elemental silicon-I, substitutional indium impurity (InSi), charge 0, spin 1/2, about Cs symmetry, nucleus: Si with 3 Si at 2.33 to 2.35 Å and 1 In at 2.53 Å, 4.13 Å from the atom with the most spin, mean of 2 alike | PBEsol on HSE06 geometries (remark: the cell is far too small for this state; the isotropic part lacks core polarization) | Si-29 contact hyperfine constant -0.91 MHz | ²⁹Si anisotropic HFCC A_aniso (A∥ = A_iso + 2A_aniso) -2.67 MHz